First-principles data

Q: What does DFT-PBEsol give for TaMoN2 [Pmm2]?
A: The D(E) averaged from about 0.2 eV below to about 0.2 eV above EF is 0.375 states/eV per atom and the ⟨vF⟩ is 4.587 10⁵ m/s.